Computed values

formula & space group & system & method & remark & result \\
\hline
bulk solid InF$_3$ & R-3c & etch reaction InF3(s) + 3 CH4(g) → In(CH3)3(g) + 3 HF(g) & RPBE//r2SCAN+rVV10 & only r2SCAN+rVV10 has a lab check's verdict & overall reaction energy, normalized per atom removed 4.58 eV \\
2-QL Ga$_2$Se$_3$ film (α-In$_2$Se$_3$ prototype) with AbBcA–BaCcB stacking and an octahedral–octahedral interface & - & registry given bottom first, anions in caps & DFT (LDA) & not checked against measurements & van der Waals gap (distance between facing atomic planes) 2.980 Å; potential step (top vacuum minus bottom vacuum) 66.1 mV; ω$_{shear}$ (rigid layers) 14.0 1/cm; interlayer breathing mode of rigid layers 23.4 1/cm; avg. ESP at upper-layer atoms minus avg. ESP at lower-layer atoms 62.7 mV \\